Task: estimate the HSE06 result for the (100) surface plane of tin sesquisulfide (Sn2S3) (No. 11) (terminated by S (out of SnS) over Sn, from the bulk band edges).
Answer: E_vac − E_CBM 5.31 eV
In experiments on Sn2S3 (Pnma), the electron affinity is 3.56 eV (single crystal, 300 K, XPS and IPES).

Q: What does HSE06 give for the (10-10) surface plane of BaYZn3GaO7 (No. 186) (terminated by half a layer of O over BaYZn, from the bulk band edges)?
A: The E_vac − E_CBM is 2.29 eV.

Task: estimate the r2SCAN+U result for the (10-10) surface plane of MnSnVF6 (No. 163) (terminated by half a layer of Sn2F4 over MnV, from the bulk band edges).
Answer: E_vac − E_CBM 1.94 eV

Task: estimate the HSE06 result for the (001) surface plane of silver fluoroborate (AgBF4) (No. 62) (terminated by F over F and Ag, from the bulk band edges).
Answer: E_vac − E_CBM 3.58 eV

Task: estimate the HSE06 result for the (11-2) surface plane of CaGe(PO4)2 (No. 12) (terminated by O over O, from the bulk band edges).
Answer: E_vac − E_CBM 2.77 eV

Q: What does r2SCAN give for the (021) surface plane of ordered Sc0.125Ga0.875N (No. 8) (terminated by Ga4N4 over ScGa3N4, from the bulk band edges)?
A: The E_vac − E_CBM is 3.67 eV.

Task: estimate the r2SCAN+U result for the (101) surface of Nd4Ni3O8 (I4/mmm) (ending in NiO over O, from the bulk band edges) (remark: 4f levels left out).
Answer: E_vac − E_CBM 3.32 eV

Q: What does HSE06 give for the (010) surface plane of La(SO4)Cl (No. 14) (terminated by La over O, from the bulk band edges)?
A: The E_vac − E_CBM is 0.73 eV.

Task: estimate the r2SCAN result for the (010) surface plane of TlCuHfSe3 (No. 63) (terminated by half a layer of Tl over 2 Se, from the bulk band edges).
Answer: E_vac − E_CBM 3.20 eV

Task: estimate the HSE06 result for the (110) surface plane of CuAlGeSe4 (No. 82) (terminated by half a layer of AlSe2 over Se, from the bulk band edges).
Answer: E_vac − E_CBM 4.70 eV

Q: What does r2SCAN+rVV10 give for the (110) surface of IrF5 (C2/c) (ending in F over F and F, from the bulk band edges)?
A: The E_vac − E_CBM is 8.19 eV.

Task: estimate the r2SCAN result for the (102) surface plane of CuHg2GaS4 (No. 82) (terminated by S over CuHg2GaS2, from the bulk band edges).
Answer: E_vac − E_CBM 5.24 eV

Task: estimate the HSE06 result for the (101) surface plane of chalcopyrite BeSiP2 (terminated by half a layer of P over Be, from the bulk band edges).
Answer: E_vac − E_CBM 3.67 eV

Q: What does r2SCAN+U give for the (001) surface plane of FeSnF4 (No. 2) (terminated by Sn over 2 F, from the bulk band edges)?
A: The E_vac − E_CBM is 2.48 eV.

Task: estimate the r2SCAN+rVV10 result for the (11-20) surface plane of HgIn4P4S (No. 160) (terminated by HgIn4P4S over HgIn4P4S, from the bulk band edges).
Answer: E_vac − E_CBM 4.72 eV

Task: estimate the HSE06 result for the (021) surface plane of C6H5Br3Se (No. 15) (terminated by H (out of HBr) over half a layer of C2H2Br2, H, C, C, Br (out of HBr) and H, from the bulk band edges).
Answer: E_vac − E_CBM 4.52 eV